First-principles data

With r²SCAN, we obtain for CdMgS2O8 (space group Amm2) (remark: doubtful: the cell and its end members may not have kept one structure) a mixing energy relative to MgSO4 and CdSO4 in the Cmcm structure of 29.78 meV/atom.